Computed values

Within r2SCAN with a full core hole, the mean spectrum of 8 random O atoms in amorphous gallium zinc oxide with an atomic Ga:Zn ratio of 5:1 (defect-free, quenched sample 6, 1 eV broadening, energy scale calibrated to ZnO's measured peak) (remark: not checked against measurements; a learned potential made the glass) is found to have a peak cross-section of the O K-edge absorption (the only peak) of 1.12 Mb.
Within r2SCAN with half a core hole, an O atom (neighbours Zn at 1.84 Å (which has 3 O), Zn at 1.89 Å (4 O), In at 2.07 Å (5 O); 2.65 Å from the defect) at an O vacancy (charge 0; the missing O was bonded to 3 In and 1 Zn; nearest metals In at 1.8 Å, In at 2.1 Å, Zn at 2.4 Å, In at 2.4 Å and Ga at 2.9 Å) in amorphous 3:1:1 indium-gallium-zinc oxide (1 eV broadening, energy scale calibrated to ZnO's measured peak) (remark: not checked against measurements; a learned potential made the glass) is found to have a peak cross-section of the O K-edge absorption (1st of 4 peaks) of 1.13 Mb, a peak cross-section of the O K-edge absorption (2nd of 4 peaks) of 0.57 Mb, a peak cross-section of the O K-edge absorption (3rd of 4 peaks) of 0.38 Mb and a peak cross-section of the O K-edge absorption (4th of 4 peaks) of 0.62 Mb.
Within LAK with a full core hole on r2SCAN geometries, an O atom (neighbours Ga at 1.83 Å (which has 4 O), Zn at 1.99 Å (4 O), In at 2.18 Å (6 O)) in amorphous 2:2:1 indium-gallium-zinc oxide (defect-free, quenched sample 8, 1 eV broadening, energy scale calibrated to ZnO's measured peak) (remark: not checked against measurements; a learned potential made the glass) is found to have a peak cross-section of the O K-edge absorption (1st of 2 peaks) of 0.93 Mb and a peak cross-section of the O K-edge absorption (2nd of 2 peaks) of 0.77 Mb.
An O atom (neighbours Ga at 1.86 Å (which has 4 O), Ga at 1.93 Å (4 O), Ga at 1.97 Å (4 O); 1.86 Å from the defect) at an O vacancy (charge +2; the missing O was bonded to 2 Ga and 1 Zn; nearest metals Ga at 2.0 Å, Ga at 2.4 Å, Zn at 2.7 Å, Ga at 3.5 Å and Ga at 3.7 Å) in amorphous gallium zinc oxide with an atomic Ga:Zn ratio of 1:1 (1 eV broadening, energy scale calibrated to ZnO's measured peak) was studied in r2SCAN with a full core hole (remark: not checked against measurements; a learned potential made the glass), where its peak cross-section of the O K-edge absorption (1st of 3 peaks) equals 1.19 Mb, its peak cross-section of the O K-edge absorption (2nd of 3 peaks) equals 1.11 Mb and its peak cross-section of the O K-edge absorption (3rd of 3 peaks) equals 0.45 Mb.
An O atom (neighbours Ga at 1.89 Å (which has 4 O), Ga at 1.91 Å (5 O), Ga at 1.98 Å (5 O), Zn at 2.12 Å (4 O); 3.74 Å from the defect) at an O vacancy (charge +2; the missing O was bonded to 2 Ga and 1 Zn; nearest metals Zn at 2.2 Å, Ga at 2.9 Å, Ga at 3.4 Å, Ga at 3.4 Å and Zn at 3.4 Å) in amorphous gallium zinc oxide with an atomic Ga:Zn ratio of 2:1 (1 eV broadening, energy scale calibrated to ZnO's measured peak) was studied in LAK with a full core hole on r2SCAN geometries (remark: not checked against measurements; a learned potential made the glass; includes a lasting rearrangement of the glass), where its peak cross-section of the O K-edge absorption (1st of 4 peaks) equals 1.37 Mb, its peak cross-section of the O K-edge absorption (2nd of 4 peaks) equals 0.74 Mb, its peak cross-section of the O K-edge absorption (3rd of 4 peaks) equals 0.62 Mb and its peak cross-section of the O K-edge absorption (4th of 4 peaks) equals 0.64 Mb.
An O atom (neighbours Ga at 1.81 Å (which has 4 O), Ga at 1.92 Å (6 O), Ga at 1.94 Å (5 O)) in amorphous 1:4:1 indium-gallium-zinc oxide (defect-free, quenched sample 4, 1 eV broadening, energy scale calibrated to ZnO's measured peak) was studied in r2SCAN with a full core hole (remark: not checked against measurements; a learned potential made the glass), where its peak cross-section of the O K-edge absorption (1st of 3 peaks) equals 1.49 Mb, its peak cross-section of the O K-edge absorption (2nd of 3 peaks) equals 0.70 Mb and its peak cross-section of the O K-edge absorption (3rd of 3 peaks) equals 0.67 Mb.
An O atom (of a hydroxyl; neighbours Zn at 1.93 Å (which has 4 O), Zn at 1.94 Å (4 O); H at 0.983 Å; 0.98 Å from the defect) at interstitial H (charge +1; as a hydroxyl; nearest metals Zn at 2.4 Å, Ga at 2.5 Å, Zn at 2.5 Å, In at 2.9 Å and In at 3.1 Å) in amorphous In-Ga-Zn oxide (In:Ga:Zn = 3:2:1) (1 eV broadening, energy scale calibrated to ZnO's measured peak) was studied in r2SCAN with half a core hole (remark: not checked against measurements; a learned potential made the glass), where its peak cross-section of the O K-edge absorption (1st of 4 peaks) equals 0.83 Mb, its peak cross-section of the O K-edge absorption (2nd of 4 peaks) equals 1.11 Mb, its peak cross-section of the O K-edge absorption (3rd of 4 peaks) equals 1.13 Mb and its peak cross-section of the O K-edge absorption (4th of 4 peaks) equals 0.76 Mb.
Within LAK with a full core hole on r2SCAN geometries, an O atom (neighbours Ga at 1.92 Å (which has 5 O), Ga at 1.98 Å (5 O), Zn at 2.04 Å (4 O), In at 2.29 Å (6 O)) in amorphous 2:1:1 indium-gallium-zinc oxide (defect-free, quenched sample 8, 1 eV broadening, energy scale calibrated to ZnO's measured peak) (remark: not checked against measurements; a learned potential made the glass) is found to have a peak cross-section of the O K-edge absorption (1st of 3 peaks) of 1.29 Mb, a peak cross-section of the O K-edge absorption (2nd of 3 peaks) of 0.61 Mb and a peak cross-section of the O K-edge absorption (3rd of 3 peaks) of 0.55 Mb.
The mean spectrum of 64 random O atoms in amorphous indium gallium oxide with an atomic In:Ga ratio of 3:1 (defect-free, 1 eV broadening, energy scale calibrated to ZnO's measured peak) was studied in r2SCAN with a full core hole (remark: not checked against measurements; a learned potential made the glass), where its peak cross-section of the O K-edge absorption (1st of 2 peaks) equals 0.98 Mb and its peak cross-section of the O K-edge absorption (2nd of 2 peaks) equals 0.70 Mb.
An O atom (neighbours Ga at 1.86 Å (which has 4 O), Zn at 1.92 Å (3 O), In at 2.21 Å (5 O)) in amorphous InGaZnO4 with a low mass density of 4.75 g cm⁻³ (defect-free, quenched sample 8, 1 eV broadening, energy scale calibrated to ZnO's measured peak) was studied in r2SCAN with half a core hole (remark: not checked against measurements; a learned potential made the glass), where its peak cross-section of the O K-edge absorption (1st of 5 peaks) equals 1.24 Mb, its peak cross-section of the O K-edge absorption (2nd of 5 peaks) equals 0.93 Mb, its peak cross-section of the O K-edge absorption (3rd of 5 peaks) equals 0.67 Mb, its peak cross-section of the O K-edge absorption (4th of 5 peaks) equals 0.53 Mb and its peak cross-section of the O K-edge absorption (5th of 5 peaks) equals 0.49 Mb.
An O atom (neighbours Ga at 1.90 Å (which has 4 O), Ga at 2.00 Å (5 O), Zn at 2.03 Å (4 O), Zn at 2.09 Å (4 O)) in amorphous Ga-Zn oxide (Ga:Zn = 1:2) (defect-free, quenched sample 4, 1 eV broadening, energy scale calibrated to ZnO's measured peak) was studied in r2SCAN with a full core hole (remark: not checked against measurements; a learned potential made the glass), where its peak cross-section of the O K-edge absorption (1st of 2 peaks) equals 1.06 Mb and its peak cross-section of the O K-edge absorption (2nd of 2 peaks) equals 1.00 Mb.
Within r2SCAN with half a core hole, an O atom (neighbours In at 2.08 Å (which has 5 O), In at 2.17 Å (5 O), In at 2.18 Å (5 O), In at 2.32 Å (6 O)) in amorphous 5:1:6 indium-gallium-zinc oxide (defect-free, quenched sample 6, 1 eV broadening, energy scale calibrated to ZnO's measured peak) (remark: not checked against measurements; a learned potential made the glass) is found to have a peak cross-section of the O K-edge absorption (1st of 4 peaks) of 1.11 Mb, a peak cross-section of the O K-edge absorption (2nd of 4 peaks) of 0.83 Mb, a peak cross-section of the O K-edge absorption (3rd of 4 peaks) of 0.83 Mb and a peak cross-section of the O K-edge absorption (4th of 4 peaks) of 0.49 Mb.
Within r2SCAN with half a core hole, an O atom (neighbours Zn at 1.99 Å (which has 4 O), Zn at 2.07 Å (4 O), In at 2.10 Å (5 O), In at 2.11 Å (5 O)) in amorphous indium zinc oxide with an atomic In:Zn ratio of 1:2 (defect-free, quenched sample 6, 1 eV broadening, energy scale calibrated to ZnO's measured peak) (remark: not checked against measurements; a learned potential made the glass) is found to have a peak cross-section of the O K-edge absorption (1st of 3 peaks) of 0.92 Mb, a peak cross-section of the O K-edge absorption (2nd of 3 peaks) of 0.83 Mb and a peak cross-section of the O K-edge absorption (3rd of 3 peaks) of 1.00 Mb.
An O atom (neighbours Zn at 2.09 Å (which has 4 O), In at 2.11 Å (5 O), In at 2.16 Å (5 O), In at 2.21 Å (6 O)) in amorphous indium zinc oxide with an atomic In:Zn ratio of 5:1 (defect-free, quenched sample 6, 1 eV broadening, energy scale calibrated to ZnO's measured peak) was studied in r2SCAN with a full core hole (remark: not checked against measurements; a learned potential made the glass), where its peak cross-section of the O K-edge absorption (1st of 3 peaks) equals 0.97 Mb, its peak cross-section of the O K-edge absorption (2nd of 3 peaks) equals 0.92 Mb and its peak cross-section of the O K-edge absorption (3rd of 3 peaks) equals 0.92 Mb.